Simulation summary

Crystal; Symmetry; Method; Remark; ΔH_mix relative to CdHg4Se4Te (I-4m2) and CdHg4S4Te (I-4m2) [meV/atom]
monoclinic Cd2Hg8Se3S5Te2; C2, No. 5; MS1; doubtful: it includes the strain energy of another functional's geometry; 12.42